Q: What does ωB97X-D3(BJ) give for gaseous SnCl4(SMe2) (name: tetrachloro(dimethyl sulfide)tin)?
A: The Sn-Cl distance (center to ligand) is 2.317 Å, the Sn-S distance is 2.685 Å, the smallest Cl-Sn-Cl angle is 97 degrees, the largest Cl-Sn-Cl angle is 121 degrees, the smallest Cl-Sn-S angle is 81 degrees and the largest Cl-Sn-S angle is 176 degrees.